{"formula": "ordered Cd0.5Zn0.5Te", "sg": "P3m1", "case": "(11-20) surface, thickness t = 4.5 Å", "xc": "PBE+D4", "electron affinity χ [eV]": 2.97}